Computed values

We ran r2SCAN+rVV10 on rhombohedral potassium samarium sulfide (KSmS2) [R-3m] (evaluated at temperature T = 300 K) and found that its frequency below which phonons contribute 50% of κ_L is 65 cm-1 and its frequency below which phonons contribute 90% of κ_L is 126 cm-1.
We ran r²SCAN on HoPdBi [F-43m] (at 600 K) and found that its frequency below which phonons contribute 50% of κ_L is 51 cm-1 and its frequency below which phonons contribute 90% of κ_L is 105 cm-1.
When CdZnS2 [Pmc21] (at 300 K) is calculated with r²SCAN, the frequency below which phonons contribute 50% of κ_L is 39 cm-1 and the frequency below which phonons contribute 90% of κ_L is 84 cm-1.
We ran r2SCAN+rVV10 on Ba2OTe [P4/nmm] (at 600 K) and found that its frequency below which phonons contribute 50% of κ_L is 46 cm-1 and its frequency below which phonons contribute 90% of κ_L is 117 cm-1.